Task: estimate the DFT-PBEsol result for Rb2LiAs (010) (Cmcm) (16.4 Å film).
Answer: surface energy 0.51 J/m²

Task: estimate the MACE-MPA-0 (machine-learned potential) result for Ta5Nb2Co6 (10-11) (R-3m) (4.2 Å film).
Answer: surface energy 2.81 J/m²